{"formula": "CsNa2Sb", "sg": "Pmmn", "xc": "r2SCAN+SOC", "magnitude of the valence-band spin splitting [meV]": 0.00, "valence-band spin-splitting strength α_v [eV Å]": 0.00, "CB spin splitting [meV]": 0.00, "spin-splitting coefficient α_CB [eV Å]": 0.00}
{"formula": "tetragonal ZnNbTi2C", "sg": "P4/mmm", "xc": "DFT (r2SCAN)", "net spin moment [μB per atom]": 0.00}
{"formula": "FeNi3Pt", "sg": "P-1", "xc": "DFT (r2SCAN)", "volume [Å³/atom]": 11.9}
{"formula": "triclinic C13H11BrF3NO4", "sg": "P-1", "xc": "r2SCAN+rVV10", "electron mass 20° off the [1−10] direction [m_e]": 5.3, "electron mass 12° off the [110] direction [m_e]": 12, "m_e* (9° from c*) [m_e]": 31}
{"formula": "La2CuFeO6", "sg": "C2/m", "xc": "r2SCAN+U", "m_h* (3° from c) [m_e]": 0.32, "hole effective mass along b [m_e]": 0.38, "hole effective mass at 3 degrees from the direction perpendicular to the bc plane [m_e]": 8.7}
{"formula": "trigonal Cu2Rh", "sg": "P-3m1", "xc": "DFT (r2SCAN)", "volume scaling exponent of the magnetic moment": 1.48, "bulk modulus −V(∂P/∂V) [GPa]": 196}
{"formula": "orthorhombic Zn5PdY6", "sg": "Immm", "xc": "DFT (r2SCAN)", "formation energy [eV atom⁻¹]": -0.47}
{"formula": "C13H15FN2O2", "sg": "C2/c", "xc": "r2SCAN+rVV10", "formation energy [eV atom⁻¹]": -0.33}
{"formula": "tetragonal GaZnMg2", "sg": "P4/mmm", "xc": "DFT (r2SCAN)", "Zn quadrupolar coupling magnitude [MHz]": 1.78, "highest-frequency Zn NQR line [MHz]": 0.535, "EFG V_zz (Ga) [×10²¹ V/m²]": -1.11, "quadrupole asymmetry parameter for gallium": 0.00, "Ga quadrupolar coupling magnitude [MHz]": 4.61, "highest-frequency Ga NQR line [MHz]": 2.30}
{"formula": "ZrTiCo2Ir2Zn2", "sg": "P-4m2", "xc": "DFT (r2SCAN)", "Fermi-level DOS including spin-orbit effects [per eV per atom]": 0.28, "E_coh (SOC) [eV atom⁻¹]": 4.91}
{"formula": "hexagonal TiHfAs2", "sg": "P63mc", "xc": "DFT (r2SCAN)", "EFG V_zz (Hf) [×10²¹ V/m²]": -7.48, "quadrupole asymmetry parameter for hafnium": 0.00, "Hf quadrupolar coupling magnitude [MHz]": 609, "highest-frequency Hf NQR line [MHz]": 131, "EFG V_zz (Ti) [×10²¹ V/m²]": -1.98, "quadrupole asymmetry parameter for titanium": 0.00}
{"formula": "trigonal MnMg2CaH8", "sg": "P-3m1", "xc": "DFT (r2SCAN)", "volume [Å³/atom]": 9.1}
{"formula": "monoclinic CoFe", "sg": "C2/m", "xc": "DFT (r2SCAN)", "free-carrier plasma frequency [eV]": 6.96, "RMS Fermi velocity [×10⁵ m/s]": 6.58, "figure of merit ρ_0λ [×10⁻¹⁶ Ω m²]": 8.37, "ħω_p,min [eV]": 6.88, "plasma frequency along the direction where it is highest [eV]": 7.11, "best-axis ρλ [×10⁻¹⁶ Ω m²]": 7.91}
{"formula": "cubic PdNi2S4", "sg": "Fd-3m", "xc": "DFT (r2SCAN)", "formation energy [eV atom⁻¹]": -0.42}
{"formula": "triclinic AuBaS6", "sg": "P-1", "xc": "hybrid DFT (HSE06)", "calculated E_gap [eV]": 0.58}
{"formula": "rhombohedral Ga3Rh4Ni", "sg": "R-3m", "xc": "DFT (r2SCAN)", "volume magnetization μ_0M [T]": 0.17, "Fermi-level spin polarization [%]": -63}